melt-quenched amorphous InGaZnO₄ (quench rate 3 K/ps), In atom (bonded to 6 O at 2.07 to 2.30 Å), no defects, quench #7 by r2SCAN with semicore states (remark: such values missed their lab check, which had only other elements; a learned potential made the glass) => quadrupole coupling C_Q of ¹¹⁵In -164 MHz
amorphous 4:1:1 indium-gallium-zinc oxide, In atom (neighbours O at 2.07, 2.11, 2.16 and 2.21 Å; H at 1.80 Å; nearest metal Ga at 3.03 Å; 1.6 Å from the defect) at an O vacancy holding two H (charge +2; as one H on metal and a hydroxyl; the missing O was bonded to 2 In, 1 Ga and 1 Zn; nearest metals In at 1.6 Å, Ga at 2.4 Å, In at 2.5 Å, Zn at 2.8 Å and In at 3.7 Å) by HSE06 on r2SCAN geometries (remark: such values missed their lab check, which had only other elements; a learned potential made the glass) => quadrupole coupling C_Q of ¹¹⁵In -198 MHz, field-gradient asymmetry η 0.47